DFT (PBEsol) run on NiAl in Pm-3m, random vacancies on the Al sublattice, 11.8 defects per 100 lattice sites, i.e. 24% of the Al sublattice (remark: many defects may have changed form on relaxing; not fully relaxed) finished: typical distance from Al to the nearest Al = 2.72 Å, typical distance from Al to the nearest Ni = 2.39 Å, typical distance from Ni to the nearest Ni = 2.63 Å
DFT (PBEsol) run on amorphous ZrAl, melt-quenched (remark: a learned potential made the glass) finished: typical distance from Al to the nearest Al = 2.62 Å, typical distance from Al to the nearest Zr = 2.80 Å, typical distance from Zr to the nearest Zr = 3.02 Å
DFT (PBEsol) run on RuAl in Pm-3m, randomly distributed substitutional Ru on Al sites, 2.8 defects per 100 lattice sites, i.e. 6% of the Al sublattice finished: typical distance from Al to the nearest Al = 2.95 Å, typical distance from Al to the nearest Ru = 2.57 Å, typical distance from Ru to the nearest Ru = 2.95 Å